DFT results

- Ca2Ni3CuSnSi (space group P3m1, trigonal): DFT-PBEsol heat of formation -0.37 eV/atom
- EuMg2La (space group Fm-3m): DFT-PBEsol heat of formation -0.09 eV/atom
- CaMg (space group Pnma, orthorhombic): DFT-PBEsol heat of formation -0.04 eV/atom
- Nb6Ga2C (space group I4/mmm, tetragonal): BLYP (remark: doubtful: it includes the strain energy of another functional's geometry) heat of formation -0.11 eV/atom
- NbRe2Se2Te4 (space group P3m1, trigonal): DFT-r2SCAN (remark: doubtful: it includes the strain energy of another functional's geometry) heat of formation -0.22 eV/atom
- ZrRhPdPt (space group Pmmm, orthorhombic): OFR2 heat of formation -0.88 eV/atom
- Mn2CrSnS6 (space group R3, rhombohedral): DFT-PBEsol heat of formation -0.55 eV/atom
- Ta2CuCS2 (space group P3m1, trigonal): SevenNet-0 (machine-learned potential) heat of formation -0.73 eV/atom
- Ca5O4Se (space group C2/m, monoclinic): SevenNet-l3i5 (machine-learned potential) heat of formation -2.64 eV/atom
- SrZnC2O6 (space group R-3, rhombohedral): r2SCAN+D3(BJ)-ATM heat of formation -2.04 eV/atom
- Ba2SrFeO6 (space group Fm-3m, cubic): revTPSS (remark: doubtful: it includes the strain energy of another functional's geometry) heat of formation -2.10 eV/atom
- CsOsBr6 (space group R-3m, rhombohedral): DFT-HSE06 heat of formation -0.74 eV/atom
- AgNiO2 (space group C2/c): AM05 (remark: doubtful: it includes the strain energy of another functional's geometry) heat of formation -0.55 eV/atom
- Sr2HgSn (space group Pm-3m, cubic): DFT-PBEsol heat of formation -0.64 eV/atom
- Cd8Ge (space group I4/mmm, tetragonal): DFT-PBEsol heat of formation 0.05 eV/atom
- MnPtNi4 (space group Cmmm): DFT-PBEsol heat of formation -0.11 eV/atom
- NaInSb (space group P1): DFT-r2SCAN heat of formation -0.39 eV/atom
- Zr2IrRh3 (space group R-3m, rhombohedral): DFT-r2SCAN heat of formation -0.69 eV/atom
- In6P4AsSb (space group P3m1, trigonal): mBEEF heat of formation -0.25 eV/atom
- Ca2Pt (space group Fm-3m, cubic): DFT-r2SCAN heat of formation -0.80 eV/atom
- CdHgZn6Te8 (space group Cm): PBEsol+D3(BJ) (remark: doubtful: it includes the strain energy of another functional's geometry) heat of formation -0.14 eV/atom
- C6H8B2Se4 (space group P-1, triclinic): r2SCAN+D3(BJ) heat of formation -0.06 eV/atom
- Sb3Te4 (space group P63/m, hexagonal): PET-OMAD-S (machine-learned potential) heat of formation 0.01 eV/atom
- Hf2Au2Al3Ga (space group Fmmm, orthorhombic): PET-MAD-S 1.6 (machine-learned potential) heat of formation -0.50 eV/atom
- WCo4Pt (space group F-43m, cubic): DFT-PBEsol heat of formation -0.06 eV/atom
- CoAsO4 (space group Pnc2, orthorhombic): mBEEF (remark: doubtful: it includes the strain energy of another functional's geometry) heat of formation -1.36 eV/atom
- Ba3ZnAs2O (space group P4/mmm, tetragonal): DFT-r2SCAN heat of formation -1.44 eV/atom
- B6P3BiSb2 (space group P3m1, trigonal): WC (remark: doubtful: it includes the strain energy of another functional's geometry) heat of formation 0.21 eV/atom
- Hf2ZrN (space group Cmmm, orthorhombic): DFT-r2SCAN heat of formation -1.05 eV/atom
- BaRh3Sn2 (space group P6/mmm, hexagonal): DFT-HSE06 heat of formation -0.74 eV/atom
- Mg3Pt2Ga4 (space group C2/m): WC (remark: doubtful: it includes the strain energy of another functional's geometry) heat of formation -0.56 eV/atom
- Sr2SnIrO6 (space group C2/m, monoclinic): DFT-PBEsol heat of formation -1.96 eV/atom